PET-OMat-S (machine-learned potential) run on CoHfGe2(100) surface [P4/nmm], 11.3 Å thin film finished: surface formation energy = 1.60 J/m²
mBEEF run on Bi2SnMg(110) surface [I-42d], 14.2 Å thin film (remark: doubtful: it includes the strain energy of another functional's geometry) finished: surface formation energy = 0.41 J/m²
DFT-r2SCAN run on Ir5V(100) surface [Cmmm], 3.8 Å thin film finished: surface formation energy = 3.30 J/m²
SevenNet-0+D3(BJ) (machine-learned potential) run on chalcopyrite CGSe(110) surface [I-42d], 4.0 Å thin film finished: surface formation energy = 0.51 J/m²
SevenNet-l3i5 (machine-learned potential) run on diniobium trioxide(110) surface [C2/c], 8.8 Å thin film finished: surface formation energy = 1.40 J/m²
DFT (LDA) run on face-centered cubic platinum(311) surface, 7.1 Å thin film (remark: doubtful: it includes the strain energy of another functional's geometry) finished: surface formation energy = 2.40 J/m² [measured: Pt (Fm-3m): mean surface energy 2.28 J/m² (solid at melting point)]
PET-OMat-S (machine-learned potential) run on NiMoO4 [Cmcm], (110) surface, 4.7 Å film finished: surface formation energy = 0.58 J/m²
DFT-PBEsol run on CaAlSi [I41md], (100) surface, 8.4 Å film finished: surface formation energy = 1.01 J/m²